DFT results

r²SCAN on r²SCAN+rVV10 geometries gives a surface Ti atom (bonded to 5 O, and to O of the adsorbate; 1.6 Å below the adsorbate-free surface's top heavy atom) beside intact adsorbed acetylacetone (enol) on hydroxylated anatase TiO2(001), with 4.7 terminal OH per nm² (coverage 0.78 per nm²) (remark: the real surface's full reconstruction is left out) a Bader effective charge of titanium in the ground state of 2.34 e.